Simulation summary

## 3R-WS2 in R3m, -2.4% biaxial strain in the (0001) plane
rev-vdW-DF2 results
energy relative to the unstrained cell: 20.46 meV/atom
mean in-plane stress, positive in tension: -7.583 GPa

## GeSbS$_{3}$ in #148
HSE06+D3(BJ) results
theoretical smallest direct gap: 1.034 eV
hole mass (harmonic mean over directions): 0.603 m_e